We ran DFT-HSE06 on MgZn3C4N8 (space group C2) and found that its conduction-band effective mass is 0.77 m_0.
When La2Pd6Al (space group P-3m1) is calculated with DFT-r2SCAN, the ΔEf is -0.89 eV atom⁻¹.
When a sodium dopant on a lanthanum site (Na_La) (site 1 of 2) in triclinic La2W2O9 (1 in 4) is calculated with DFT-HSE06, the lattice parameter a is 7.119 Å, the b-axis lattice constant is 7.496 Å, the cell length c is 7.267 Å, the mean dopant–neighbour distance over the 9 closest atoms is 2.773 Å and the volumetric strain based on volume per atom is 2.621 %.
When ordered Ga0.5Al0.5As0.5Sb0.5 (space group Cm) is calculated with PET-MAD-S 1.6 (machine-learned potential), the K0 is 62 GPa.
We ran DFT-PBEsol on a silver dopant on a zinc site (Ag_Zn) in Cu2ZnGeTe4 (space group I-4) (1 in 5) and found that its energy of substitution is 0.73 eV.
We ran DFT-r2SCAN on a neutral scandium-site vacancy (V_Sc) in Sc2SbTe (space group R-3m) (28-atom cell) and found that its average displacement of first-nearest-neighbor atoms away from the defect site is -0.013 Å and its maximum host-atom displacement Δr_max is 0.049 Å.
When AlGaGe2Se2 (space group P2/m) is calculated with rVV10, the V/N is 25.4 Å³ per atom.
When Fe2Co3Pt5 (110) (space group P4/mmm) (5.7 Å film) is calculated with DFT-PBEsol, the WF is 5.18 eV.
When a chlorine dopant on a carbon site (Cl_C) in Ta2GaC MAX phase (space group P6_3/mmc) (1 in 8) is calculated with MS-B86bl (remark: doubtful: it includes the strain energy of another functional's geometry), the energy of substitution is 5.59 eV.
We ran MS-B86bl on RuCo5 (space group P-3m1) and found that its electronic density of states near the Fermi level (within about 0.4 eV) is 0.901 states/eV per atom, its DOS spin polarization near EF is -48.84 % and its largest single-site spin moment (m_max) is 1.806 Bohr magnetons.
We ran MS-B86bl on the (100) surface of MnNiP (space group P4/nmm) (8.4 Å film) and found that its magnetic moment is 1.14 μB per atom.
When CaMg5Pt6 (space group Cmmm) is calculated with PET-MAD-S 1.6 (machine-learned potential) (remark: without LO-TO splitting), the highest optical phonon frequency at Γ is 317 1/cm.
We ran rVV10 on a sheet of HfTaSe (space group P4/nmm) (2 layers) and found that its electronic density of states near the Fermi level (within about 0.2 eV) is 0.658 states/eV per atom.
We ran DFT-HSE06 on a neutral germanium-on-platinum antisite defect (Ge_Pt) in PtGaGe (space group F-43m) (24-atom cell) and found that its electronic density of states near the Fermi level (within about 0.4 eV) is 0.262 states/eV per atom.
We ran HSEsol on ordered In0.5Ga0.5As (110) (space group I-42d) (10.4 Å film) (remark: doubtful: it includes the strain energy of another functional's geometry) and found that its surface energy γ is 0.68 J m-2.
We ran DFT-PBEsol on stannite CuZn2InS4 and found that its V/N is 20.0 Å³ per atom.